GaI$_{4}$K$_{2}$Rb [P2/m] by r2SCAN+rVV10 -> splitting of the top two valence bands 0.63 eV